First-principles data

With r²SCAN, we obtain for a Sb substitutional on P (SbP) (site 2 of 4) in monoclinic InGa3P3As (#8) (1 out of 12) a substitution energy E_sub of 0.9 eV. Calculations on a S substitutional on N (SN) (site 2 of 3) in monoclinic In4N3P (#6) (1 out of 12) with r²SCAN yield a substitution energy E_sub of -0.9 eV.